r²SCAN predicts that Sn<sub>2</sub>BeCd<sub>3</sub>Se<sub>6</sub> (No. 156) (remark: doubtful: the gap is so narrow that the bands may be inverted) has a hole mass (harmonic mean over directions) of 0.423 m_e.